Simulation summary

Formula, Space group, Case, Functional, Remark, Result
Al2PAs, R-3m, "neutral As vacancy, 32-atom cell", DFT (LDA), -, density of electronic states g(E) within roughly 0.4 eV on either side of the Fermi level 0.241 states/eV per atom
trigonal Al6CuNiPt2, P3m1, "V_Al (q = 0) defect (next to 3 Cu and 3 Pt), 30 atoms per supercell", HLE17, -, density of electronic states g(E) within roughly 0.4 eV on either side of the Fermi level 0.248 states/eV per atom
trigonal AsRhTi, P31m, "Mn_Ti defect, 1/9 substitution", r²SCAN+rVV10, -, density of electronic states g(E) within roughly 0.4 eV on either side of the Fermi level 0.685 states/eV per atom; spin polarization near the Fermi level 3.08 %; net spin magnetization integrated over the cell 3.399 Bohr magnetons; highest spin moment of any atom 4.077 Bohr magnetons
hexagonal Ge3Ta2Ti3, P63/mcm, "C_i (q = 0) defect, 32 atoms per supercell", TM, -, density of electronic states g(E) within roughly 0.4 eV on either side of the Fermi level 0.582 states/eV per atom
HfSe3Te3Zr2, -, "Sb_Te defect (site 3 of 3) in a sheet, 1/9 substitution", optB88-vdW, -, density of electronic states g(E) within roughly 0.4 eV on either side of the Fermi level 0.213 states/eV per atom
tetragonal Co3FeSi4Y2, P-4m2, "V_Co (q = 0) defect (site 3 of 3), 40 atoms per supercell", DFT-HSE06, -, density of electronic states g(E) within roughly 0.4 eV on either side of the Fermi level 0.303 states/eV per atom
tetragonal Rh6ScZr, P4/mmm, -, DFT (LDA), -, density of electronic states g(E) within roughly 0.4 eV on either side of the Fermi level 0.978 states/eV per atom
tetragonal AgCu2S4Ti, I-42m, "Sb_S defect, 1/16 substitution", r²SCAN+rVV10+SOC, -, density of electronic states g(E) within roughly 0.4 eV on either side of the Fermi level 0.558 states/eV per atom
cubic IrSn2, Fm-3m, "Bi_Sn defect, 1/16 substitution", AM05, -, density of electronic states g(E) within roughly 0.4 eV on either side of the Fermi level 0.437 states/eV per atom
tetragonal BaSe2Te, P4mm, "Bi_Se defect, x_Bi = 12.5%", DFT-HSE06, doubtful: this method may have relaxed the cell to another structure than the given one, density of electronic states g(E) within roughly 0.4 eV on either side of the Fermi level 0.173 states/eV per atom
tetragonal Al2Y3Zn, P4/mmm, "V_Al (q = 0) defect, 24 atoms per supercell", DFT-PBEsol, -, density of electronic states g(E) within roughly 0.4 eV on either side of the Fermi level 0.712 states/eV per atom
monoclinic Ir3Se2Te4, C2/m, -, DFT (LDA), -, density of electronic states g(E) within roughly 0.4 eV on either side of the Fermi level 0.232 states/eV per atom